Calculated properties

r2SCAN+rVV10 on r2SCAN geometries predicts that an extra La atom in amorphous SiBCN with 8% H (Fermi level at mid-gap) (remark: not checked against measurements; the glass is a bond-switching model; the guest binds to a flaw of the glass in some cells) has a most stable charge state of 1 e.
harmonic transition-state theory on r2SCAN+rVV10//rev-vdW-DF2 predicts that the reaction (Cp)* → CHCHCHCHCH* on Rh(111) precovered with 9.9 O per nm² (slab area 1.01 × 10⁻¹⁴ cm² per cell) (remark: the same calculation in rev-vdW-DF2 missed its lab check on clean surfaces' barriers; the layer rearranges into a higher form than its reference, and a lower one may exist; the search may have missed a lower arrangement of the layer; the slab's lower magnetic state isn't used) has a log10 of the forward rate constant in s⁻¹ (200 °C) of -6.4, a log10 of the forward rate constant in s⁻¹ (300 °C) of -3.0, a log10 of the forward rate constant in s⁻¹ (400 °C) of -0.6 and a log10 of the backward rate constant in s⁻¹ (300 °C) of 9.8.
In experiments on InP (F-43m), the defect level above the valence band is 0.73 eV (for Rh, single acceptor, substitutional on cation site, hole trap, approximate, deep level transient spectroscopy). DD-RSH-CAM gives a rhodium dopant on an indium site (RhIn) in InP (remark: less sure for a partly filled d or f shell; a charge may not be stable) a transition level above valence band (+2/+1) of 0.11 eV, a transition level below conduction band (+2/+1) of 1.35 eV, a transition level above valence band (+1/0) of 0.61 eV, a transition level below conduction band (+1/0) of 0.84 eV, a transition level above valence band (0/-1) of 0.72 eV and a transition level below conduction band (0/-1) of 0.73 eV.
r2SCAN gives ZnO:Mg (33.3 cat%), layered hexagonal structure with the layers fixed flat (zero stress, one Zn<sub>32</sub>Mg<sub>16</sub>O<sub>48</sub> special quasirandom structure (SQS)) (remark: not checked against measurements) a lattice constant a of 3.448 Å and a lattice constant c of 4.349 Å.
HSE06 gives the N-for-O substitution in amorphous In-Zn oxide with 1 In to every 5 Zn (O site originally coordinated by Zn (1.94 Å) and two In (2.09 and 2.25 Å)) (remark: a learned potential made the glass; not checked against measurements, and a related check on crystals missed; the RPA puts such levels lower in energy; one site in one model; may include the glass's own relaxation) a transition level below conduction band (+1/-1) of 0.30 eV.
binary-encounter-Bethe (BEB) theory on Hartree-Fock orbitals with an ωB97M-V threshold gives gaseous AlMe(nPr) (name: methyl(propyl)aluminium) (remark: not checked against measurements) a total electron-impact ionization cross section at 8 eV of 0.368 Å², a total electron-impact ionization cross section at 10 eV of 0.879 Å², a total electron-impact ionization cross section at 12 eV of 1.52 Å², a total electron-impact ionization cross section at 15 eV of 2.98 Å², a total electron-impact ionization cross section at 20 eV of 6.41 Å² and a total electron-impact ionization cross section at 30 eV of 11.0 Å².
r2SCAN+rVV10 predicts that C2/m β-Ga<sub>2</sub>O<sub>3</sub> as a free-standing (010) film of 10 cation layers (orientation given for a 12.2 × 3.0 × 5.8 Å bulk cell, top and bottom each with 2 × (O exchanged for 2 F) per 69 Å²) (remark: not checked against measurements) has a surface energy (mean of both faces, relative to the crystal and free HF and H2O at 0 K) of 0.83 J/m2, an energy relative to the bulk β (C2/m) phase and free HF and H2O at 0 K of 179.4 meV per cation, an energy change from the bare film (per O replaced by 2 F, taking up HF and giving off H2O, negative if favorable) of -2.049 eV and a magnitude of the difference between its faces' vacuum levels of 0.51 eV.
HISS predicts that an O vacancy near the interface of amorphous Al2O3 on amorphous SiO2 (0.6 Å into the amorphous Al2O3 from interface 1) (remark: one site in one model; a metastable level in HSE06; a lower structure may be missing; the same calculation in HSE06 missed its lab check) has a transition level above valence band of amorphous Al2O3 (+2/+1) of 3.98 eV.
r2SCAN + Landauer transport predicts that the asymmetric 48.2° grain boundary (5 -7 1)/(-1 -1 1) (Σ15) in fluorite NiSi2 (remark: this method missed its lab check on pure metals' clean boundaries; a form of nearly equal energy has another resistance) has a specific resistance of 3.97 fΩ m², a mean electron reflection probability (incident from the (5 -7 1) grain) of 68.0 %, a mean electron reflection probability (incident from the (-1 -1 1) grain) of 69.7 % and a Landauer conductance per area of 0.1733 ×10¹⁵ S/m².
HSE06 gives a sulfur interstitial defect (S<sub>i</sub>) in corundum (Al<sub>2</sub>O<sub>3</sub>) (ground-state configuration along the migration path) (remark: a rival form or path lies close; not checked against measurements) a relaxation volume (charge -2, Fermi level at the valence band top) of 25.2 Å³ and a relaxation volume (charge -2, Fermi level at the conduction band bottom) of 8.8 Å³.
RPBE predicts that cubic Ge (#227) (tensile loading in the [111] direction, uniaxial stress state) (remark: not checked against measurements) has an engineering tensile strain at the peak stress of 17.5 %.
transition-state theory on r2SCAN+rVV10 predicts that the reaction [C6H13S]* + Hf(NMe2)4 → NMe2* + [C6H13S]Hf(NMe2)3 (Hf(NMe2)4 = tetrakis(dimethylamido)hafnium) at a full inhibitor layer of hexanethiol (bound by HexSH → C6H13S* + ½ H2; 6.1 per nm²), less one molecule per cell, on bare tungsten(110) (1.48 nm² supercell, gas pressure 10 Pa) (remark: not checked against measurements; from a constrained structure, not a true saddle; the reference layer relaxed to a lower form; with estimated vibrations) has a log10 of the prefactor of the reaction from the adsorbed state in s⁻¹ (250 °C) of 8.5 and a log10 of the rate constant of the reaction from the adsorbed state in s⁻¹ (250 °C) of -51.6.
DD-PBE0 on r2SCAN geometries predicts that amorphous SiO<sub>2</sub> with one added Cd atom (charge state 0, averaged over the lowest-energy site in each cell) (remark: not checked against measurements; a learned potential made the glass) has a solution energy (against a free Cd atom) of 0.16 eV.
LAK on r2SCAN geometries gives an O atom (bonded to 1 In and 2 Ga at 1.82 to 2.20 Å) in a-InGaZnO<sub>4</sub> (low density, 5.53 g/cc) (defect-free, melt-quenched sample 1) (remark: such values missed their lab check; a learned potential made the glass) a quadrupole coupling C_Q of ¹⁷O of 5.97 MHz.
rev-vdW-DF2 gives CCHC adsorbed on the Si-terminated HfSi(210) surface (b < c < a) a shortest bond from adsorbate C to surface Si of 1.91 Å, a shortest bond from adsorbate C to surface Hf of 2.15 Å, a longest C-C bond length within the adsorbate of 1.44 Å and a C-H bond length within the adsorbate of 1.10 Å.
PBEsol + Landauer transport predicts that the [1-210](30-34) symmetric tilt GB (tilt axis, then GB plane) in hcp Ru (remark: the same calculation in r2SCAN missed its lab check) has a specific resistance of 0.440 fΩ m², a mean electron reflection probability of 42.4 % and a Landauer conductance per area of 0.9631 ×10¹⁵ S/m².